Calculated properties

[HSE06] monoclinic hafnia (space group P21/c), zirconium at the hafnium position next to calcium at the hafnium position, charge -1, spin 1/2, about C1 symmetry, nucleus: Ca with 7 O at 2.20 to 2.39 Å, part of the defect, 2.36 Å from the atom with the most spin (remark: this charge is never the stable one; the isotropic part lacks core polarization): principal ⁴³Ca hyperfine value (smallest in size) = -6.88 MHz, principal ⁴³Ca hyperfine value (middle in size) = -6.89 MHz, principal ⁴³Ca hyperfine value (largest in size) = -14.2 MHz
[HSE06] α-aluminum oxide (space group R-3c), silicon at the aluminum position next to calcium at the aluminum position, charge +1, spin 1/2, about C1 symmetry, nucleus: Ca with 6 O at 2.06 to 2.36 Å, part of the defect, 4.07 Å from the atom with the most spin (remark: the isotropic part lacks core polarization): principal ⁴³Ca hyperfine value (smallest in size) = -8.64 MHz, principal ⁴³Ca hyperfine value (middle in size) = -8.65 MHz, principal ⁴³Ca hyperfine value (largest in size) = -19.1 MHz